Computed values

According to HSE, Cu$_3$Ag$_3$Sn$_2$Sb$_2$ (Pm, monoclinic) (remark: doubtful: the cell and its end members may not have kept one structure) has an energy of mixing from Ag3SnSb and Cu3SnSb in the P21/m structure of 21.41 meV/atom.